Calculated properties

CdPbSSe (P3m1, No. 156) by GLLB-SC → electron effective mass 0.31 electron masses
GeHfO4 (I41/a, No. 88) by mBJ (remark: doubtful) → hole mass (harmonic mean over directions) 1.669 m_e
HfO4V (Pc, No. 7), -2% biaxial strain in the (001) plane by DFT (PBEsol) → magnetic moment 0.2 μB per atom
AlC2Ti (P4/mmm, No. 123) by r2SCAN meta-GGA → density of states within about 0.2 eV of the Fermi level 0.518 states/eV per atom, mean Fermi velocity 4.418 10⁵ m/s, shear modulus (Hill average) 119.2 GPa, Young's modulus (Hill average) 304.4 GPa, elastic constant C11 391.1 GPa, elastic constant C12 166.4 GPa
FeS (F-43m, No. 216) by DFT (PBE) → density of states within about 0.2 eV of the Fermi level 0.778 states/eV per atom, mean Fermi velocity 4.250 10⁵ m/s, spin polarisation near the Fermi level 24.46 %, largest spin moment on one atom 0.529 μB, energy relative to the P63/mmc structure -45.25 meV/atom; vs measured: FeS (hexagonal): ordered moment 4 μB (for Fe, neutron diffraction)
HfZrGeTiO8 (I-4) by HSE06 hybrid DFT → calculated smallest direct gap 5.196 eV
AsMn2Na2Sb (P4mm, No. 99), -2.25% biaxial strain in the (001) plane by PET-OMat-S (machine-learned potential) (remark: doubtful: it relaxed to a cell whose proportions differ from the given one's by over 8%) → volume 20 Å³ per atom
ordered NbS1.5Se0.5 (P3m1, No. 156) by DFT (PBEsol) → density of states within about 0.2 eV of the Fermi level 0.873 states/eV per atom